When calcium mercury selenide (Ca$_{4}$HgSe$_{5}$) (space group R3m) is calculated with r2SCAN+rVV10, the theoretical density is 3.73 g/cm3, the energy above the convex hull of competing phases is 303 meV per atom and the crystal binding energy relative to isolated atoms is 3.93 eV/atom. When the (31$\bar{3}$) facet of Mn$_{5}$Fe$_{5}$Ga$_{2}$ intermetallic (space group C2/m) is calculated with DFT (r2SCAN), the workfunction is 4.5 eV. We ran RPBE on Cu$_{21}$Ag$_{19}$ intermetallic (space group P1) (remark: on (001)) and found that its double-layer capacitance (RPBE) is 18.4 μF/cm² and its E$_{pzc}$ from RPBE is -0.36 V. We ran r2SCAN+rVV10 on Y$_{3}$Zn$_{2}$Al intermetallic (space group P$\bar{3}$m1) and found that its theoretical density is 5.16 g/cm3, its energy above the convex hull of competing phases is 4 meV per atom, its crystal binding energy relative to isolated atoms is 3.77 eV/atom and its total density of states (TDOS) at E$_{F}$ is 0.70 per eV per atom.